First-principles data

compound; theory; remark; log10 of the high-pressure-limit unimolecular rate constant k∞ in s⁻¹ at 200 °C; log10 of the high-pressure-limit unimolecular rate constant k∞ in s⁻¹ at 300 °C; log10 of the high-pressure-limit unimolecular rate constant k∞ in s⁻¹ at 400 °C
gas-phase reaction Te(NiPr2)2 → TeH(NiPr2) + iPrN=CMe2; transition-state theory on r2SCAN-D4//PBE0-D3(BJ); "not checked against measurements; the program warned about an electronic state"; -3.0; -0.1; 1.9
gas-phase reaction Si(nPr)(OMe)3 → SiH(nPr)(OMe)2 + HCHO; transition-state theory on r2SCAN-D4//PBE0-D3(BJ); not checked against measurements; -19.5; -13.9; -9.9
gas-phase reaction Ge(vinyl)4 → GeH(vinyl)3 + C2H2; transition-state theory on ωB97M-V//PBE0-D3(BJ); "not checked against measurements; a lower saddle may have been missed"; -27.1; -20.0; -15.0
gas-phase reaction SbH2(NiPr2) → SbH3 + iPrN=CMe2; transition-state theory on ωB97M-V//PBE0-D3(BJ); not checked against measurements; -15.7; -10.6; -7.0